Computed values

When In<sub>2</sub>AgLa<sub>6</sub> in P-62m is calculated with r2SCAN, the La 5d electron count per atom (filled states) is 2.2, the centre of gravity of the occupied La 5d states with respect to the Fermi energy is -1.06 eV, the La 4f electron count per atom (filled states) is 0.1, the centre of gravity of the occupied La 4f states with respect to the Fermi energy is -0.69 eV, the Ag 4d electron count per atom (filled states) is 9.7 and the centre of gravity of the occupied Ag 4d states with respect to the Fermi energy is -5.25 eV. We ran r2SCAN on Ag<sub>4</sub>Pd<sub>3</sub>Sc<sub>2</sub> in C2/m and found that its average volume per atom is 17 Å^3/atom. We ran r2SCAN on In<sub>2</sub>Ir<sub>4</sub>BaGe<sub>4</sub> in I-42m and found that its ΔE<sub>f</sub> is -0.5 eV/atom. We ran r2SCAN on Rh<sub>3</sub>LuC in Pm-3m and found that its average volume per atom is 14 Å^3/atom. When Ti5VPt2 in P-4m2 is calculated with r2SCAN, the ΔE<sub>f</sub> is -0.7 eV/atom. When tetragonal Ga12PdSm2 in P4/nbm is calculated with r2SCAN, the mean Bader atomic volume of samarium is 20.0 Å^3, the mean Bader atomic volume of palladium is 19.4 Å^3 and the mean Bader atomic volume of gallium is 18.5 Å^3. When Ag<sub>2</sub>Ca<sub>3</sub>Ge in P-3m1 is calculated with r2SCAN, the Ag 4d electron count per atom (filled states) is 9.9, the centre of gravity of the occupied Ag 4d states with respect to the Fermi energy is -5.05 eV, the Ge 4s electron count per atom (filled states) is 1.7, the centre of gravity of the occupied Ge 4s states with respect to the Fermi energy is -8.03 eV, the Ge 4p electron count per atom (filled states) is 4.1 and the centre of gravity of the occupied Ge 4p states with respect to the Fermi energy is -1.61 eV. When Mg2Pd3Ga2 in C2/m is calculated with r2SCAN, the ratio of absorption cross-section to particle volume for a small sphere suspended in water at wavelengths of 400 to 700 nm is 21 μm²/μm³ and the ratio of absorption cross-section to particle volume for a small sphere suspended in water at wavelengths of 700 to 1350 nm is 5.4 μm²/μm³. When In<sub>5</sub>RuZr in P4/mmm is calculated with r2SCAN, the ε<sub>1</sub> at 633 nm is 5.3 and the imaginary part of the dielectric function at 633 nm is 17. We ran r²SCAN+rVV10 shifted to the HSE06 gap on ordered Hg<sub>0.5</sub>Cd<sub>0.5</sub>S in Pnma and found that its static index of refraction (electronic only) is 2.73, its optical dielectric constant is 7.46, its RI at 589 nm is 2.95, its double refraction at long wavelengths is 0.258, its birefringence value (Δn) at λ = 589 nm is 0.422 and its direct absorption edge (α = 1 μm⁻¹) is 1.38 eV. When CoMn<sub>3</sub> in I4/mmm is calculated with r2SCAN, the ratio of absorption cross-section to particle volume for a small sphere suspended in water at wavelengths of 400 to 700 nm is 10 μm²/μm³ and the ratio of absorption cross-section to particle volume for a small sphere suspended in water at wavelengths of 700 to 1350 nm is 4.2 μm²/μm³. When YAgZn in C2/m is calculated with r2SCAN, the second-order elastic constant C<sub>11</sub> is 96.3 GPa, the second-order elastic constant C<sub>12</sub> is 63.5 GPa, the second-order elastic constant C<sub>13</sub> is 65.3 GPa, the second-order elastic constant C<sub>22</sub> is 139 GPa, the second-order elastic constant C<sub>23</sub> is 48.4 GPa and the second-order elastic constant C<sub>33</sub> is 106 GPa.